gallium nitride, F–Ge complex (F_i–Ge_Ga), charge +1, spin 1/2, about C1 symmetry, nucleus: Ga with 4 N at 1.95 to 1.97 Å, 2.65 Å from the atom with the most spin
functional: DD-PBE0 on HSE06 geometries
remark: this charge is never the stable one; the isotropic part lacks core polarization
⁶⁹Ga isotropic hyperfine coupling: -31.0 MHz
dipolar hyperfine coupling T(⁶⁹Ga) (A∥ = A_iso + 2T): 0.88 MHz